copper [Fm-3m], adsorbed atomic Br on the (111) surface, hcp-hollow Br, 3-fold coordinated by terrace Cu in the middle of a terrace 12.4 Å across, non-reconstructed (557) slab with close-packed A-type edges (square microfacets), 7.6 Å of step per Br atom
functional: r2SCAN+rVV10 on rescaled PBEsol geometries
remark: not checked against measurements
energy relative to its best terrace site: 0.03 eV

molybdenum [Im-3m], adsorbed atomic S on the (110) surface, unreconstructed vicinal (5 4 -1), [1-11] step edges, 11.5 Å wide terraces, linear coverage of one S per 8.1 Å of step, step site with Mo neighbours 1 terrace, 1 edge, 2 foot
functional: RPBE on rescaled PBEsol geometries
remark: not checked against measurements
energy relative to its best terrace site: 0.21 eV